Computed values

- orthorhombic CaSc2O4(100) covered by orthorhombic SiS2(100): r2SCAN+rVV10 work of separation 0.20 J/m², shortest distance across 2.85 Å, interface dipole 0.01 eV
- Co3Nb gate electrode on amorphous SiO2: DFT-r2SCAN (remark: a learned potential made the glass) effective work function 4.123 eV, work function of the parted electrode 4.158 eV, unrelaxed work of separation 1.255 J/m²
- rhombohedral NaInS2(10-14) covered by cubic Rh(110): r2SCAN+rVV10 shortest distance across 2.31 Å, interface dipole 0.76 eV
- KxNa1−xTaO3 (x = 0.5)/BiGaxSc1−xO3 (x = 0.5) heterojunction, strained to SrTiO3 (001): a dielectric-dependent hybrid with spin–orbit coupling (remark: this method failed a lab check: barrier for electrons) electron barrier from the first layer into the second 0.296 eV
- Fm-3m TbTe(100) on Ia-3d Y3Al5O12(100): r2SCAN+rVV10 shortest distance across 2.11 Å, interface dipole 0.52 eV
- MnPd3 deposited on 6H-SiC(0001): r2SCAN with HSE06 band edges (remark: this method failed its lab check) electron barrier 1.26 eV, hole barrier 1.65 eV
- cubic SrN2O6(110) with a cubic BP(110) overlayer: r2SCAN+rVV10 with HSE06 band edges valence offset (film less substrate) 4.23 eV, conduction offset (film less substrate) 0.40 eV
- TiAl3 deposited on InP(001): DFT-r2SCAN interface energy 0.79 J/m²
- cubic K2O(111) with a tetragonal SnO(001) overlayer: r2SCAN+rVV10 with HSE06 band edges valence offset (film less substrate) 0.22 eV, conduction offset (film less substrate) -2.75 eV
- tetragonal AlGaAs2(112) [zincblende (110)] with a cubic SiGe(110) overlayer, lattice match 2: DFT-HSE06 (remark: not checked against measurements) valence offset (film less substrate) 0.56 eV, conduction offset (film less substrate) -0.19 eV
- tetragonal ZrO2(001) with a rhombohedral BaTiF6(10-10) overlayer: r2SCAN+rVV10 with HSE06 band edges valence offset (film less substrate) -2.58 eV, conduction offset (film less substrate) -1.63 eV
- Fm-3m Ir2P(100) on C2/m Gd3BiO3(100): r2SCAN+rVV10 (remark: this method failed a lab check: work of separation) work of separation 2.86 J/m²
- ZrSi2 deposited on Si(110), with Er segregated at the interface: r2SCAN with HSE06 band edges (remark: this method failed its lab check; 4f levels left out) electron barrier 0.51 eV, hole barrier 0.61 eV
- PdCoO2 deposited on SiGe(110): r2SCAN with HSE06 band edges (remark: this method failed its lab check) electron barrier 0.37 eV, hole barrier 0.66 eV
- CuZn(110)/MoN(10−10): r2SCAN+rVV10 work of separation 1.82 J/m², work of adhesion (at most twice the metal's surface energy) 1.82 J/m², contact angle 83 degrees, spacing 1.74 Å
- orthorhombic Ti3B4(001) covered by tetragonal TiAlN2(001) [rock salt (100)]: r2SCAN+rVV10 work of separation 1.90 J/m², shortest distance across 2.39 Å, contact potential -2.15 eV
- Pd(111)/β-silicon nitride-type Si3N4(0001): r2SCAN+rVV10 (remark: this method failed its lab check) work of separation 2.41 J/m², work of adhesion (at most twice the metal's surface energy) 2.41 J/m², contact angle 74 degrees
- TaSn2 deposited on 3C-SiC(110): DFT-r2SCAN interface energy 2.44 J/m²
- Fm-3m SrF2(111) on I222 Ag2BaSnS4(010): r2SCAN+rVV10 work of separation 0.32 J/m², shortest distance across 2.74 Å, interface dipole -0.55 eV
- I4/mcm W5Si3(100) on Pbca HfO2(001): r2SCAN+rVV10 shortest distance across 2.07 Å, interface dipole -0.03 eV
- single-layer ZrS2 contacted by Mo(111): r2SCAN+rVV10 with HSE06 band edges (remark: the sheet didn't stay whole; this method failed a lab check: a barrier's change between two contacts, against spectra) electron barrier 0.535 eV, hole barrier 1.451 eV
- orthorhombic Pd2B(110) contact to tetragonal BaSe3(100): r2SCAN+rVV10 with HSE06 band edges (remark: this method failed a lab check: a barrier's change between two metals on one substrate) electron barrier 0.70 eV, hole barrier 1.16 eV
- NiSi2(001)/Si(001) interface with In substituted for Si, 1.69 × 10¹⁴ atoms per square centimeter: DFT-HSE06 (remark: an idealized interface; the same calculation in r2SCAN failed its lab check) segregation energy (from the interior of Si) -1.04 eV, segregation energy (from the interior of NiSi2) -0.23 eV, partition energy (inside NiSi2 less inside Si) -0.81 eV, shift of the electron barrier (doped less clean) -0.05 eV
- CuZn(110)/rock salt-type TaN(110): r2SCAN+rVV10 spacing 2.01 Å
- orthorhombic K2S3(110) with a monoclinic Sc2Si2O7(010) overlayer: r2SCAN+rVV10 with HSE06 band edges valence offset (film less substrate) -2.82 eV, conduction offset (film less substrate) 1.20 eV
- P42/n Zr3Ge(110) on Pm-3m MgPd(110): r2SCAN+rVV10 work of separation 2.98 J/m², shortest distance across 2.65 Å, contact potential -0.44 eV
- 1L-MoxW1−xSe2 (x = 0.75)/1L-MoSTe: HSE06 with r2SCAN's spin-orbit shift theoretical lower sheet's gap 1.490 eV, theoretical upper sheet's gap 1.776 eV
- P63/mmc Ru(10-10) on Fm-3m HoAs(100): r2SCAN+rVV10 work of separation 3.15 J/m², shortest distance across 2.39 Å, contact potential 0.80 eV
- tetragonal InGaP2(100) [zincblende (110)] with a cubic AlP(110) overlayer, lattice match 3: DFT-HSE06 (remark: this method missed its lab check) valence offset (film less substrate) -0.81 eV, conduction offset (film less substrate) -0.34 eV
- K(110)/GaN(11−20): r2SCAN+rVV10 (remark: this method failed its lab check) work of separation 0.73 J/m², work of adhesion (at most twice the metal's surface energy) 0.26 J/m², contact angle 0 degrees
- amorphous Ga2Si2O7 on Si: dielectric-dependent PBE0 (remark: a learned potential made the glass; this method failed its lab check) theoretical insulator gap 6.837 eV
- tetragonal Sn(110) contact to tetragonal HfO2(101): r2SCAN+rVV10 with HSE06 band edges (remark: this method failed a lab check: a barrier's change between two metals on one substrate) electron barrier 2.34 eV, hole barrier 3.96 eV